Within harmonic transition-state theory on RPBE//rev-vdW-DF2, the conversion of adsorbed CCHCHCHCC and adsorbed oxygen into adsorbed CCCHCHCC and adsorbed OH on Rh(100) is found to have a log10 of the forward rate coefficient in s⁻¹ per surface site at 200 °C, for unit coverages of the reactants of -2.1, a log10 of the forward rate coefficient in s⁻¹ per surface site at 300 °C, for unit coverages of the reactants of 0.5, a log10 of the forward rate coefficient in s⁻¹ per surface site at 400 °C, for unit coverages of the reactants of 2.3 and a base-10 logarithm of the per-site reverse rate constant in s⁻¹ at 300 °C and unit coverages of 0.7.